Simulation summary

| Formula | Symmetry | System | Theory | Result |
|---|---|---|---|---|
| La₂Pt₃AgGe₄ | No. 21 | zinc substitutional on germanium (Zn_Ge) (site 3 of 3), 1 in 12 | PBEsol | density of states within about 0.4 eV of the Fermi energy 0.482 states/eV per atom |
| Na₂LiIrCl₆ | No. 146 | lead substitutional on sodium (Pb_Na) (site 1 of 2), 1 in 8 | r²SCAN | computed width of the largest electronic gap close to EF 2.011 eV; computed energy separation between the highest filled and lowest empty states 0.000 eV |
| A15 Mo₃Sn | - | chromium substitutional on molybdenum (Cr_Mo), 1 in 24 | PBEsol | energy of substitution 0.45 eV |
| L12 TiPd₃ | - | - | OFR2 | density of states within about 0.4 eV of the Fermi energy 0.800 states/eV per atom |
| PtRh₄Ni₃ | No. 25 | - | PBEsol+DMFT | max. long-lived d moment (PM state) 0.296 μ_B; largest equal-time local magnetic moment of any d shell 1.305 μ_B; quasiparticle mass enhancement factor m*/mb 1.560 |
| Hf₂AgS₄ | No. 227 | gold substitutional on silver (Au_Ag), 25% Au | r2SCAN+SOC | density of states within about 0.4 eV of the Fermi energy 0.366 states/eV per atom |
| Rh5NiAl4 | P4/mmm | (110) surface, 4.2 Å film | PBEsol | maximum spin magnetic moment on a single atom 0.447 μ_B |
| KGeTe₃(001) surface | No. 2 | 19.6 Å film | LDA | IP 3.97 eV |